First-principles data

Task: estimate the HSE06 result for LaSc2In3 in P4/mmm (remark: doubtful: it includes the strain energy of another functional's geometry).
Answer: formation enthalpy -0.53 eV/atom